First-principles data

CsP2TlZn2 (#164) | DFT-PBEsol | theoretical density 5.878 g/cc | mean nearest-neighbor separation 2.720 Å | unit cell dimension a 4.041 Å | c lattice constant 10.59 Å | average of the 18 shortest interatomic distances from the Cs site 3.819 Å
thorium diselenide (ThSe2) (#129) | DFT (LDA) | electronic DOS in a window of about ±0.2 eV centered on the Fermi energy 0.236 states/eV per atom
GeSiTi (#13), -3% (010) biaxial strain | optB88-vdW | electronic DOS in a window of about ±0.4 eV centered on the Fermi energy 0.380 states/eV per atom
CS2 (P42/mnm), at 1 GPa | HSE06+D3 | calculated E_g^dir 3.713 eV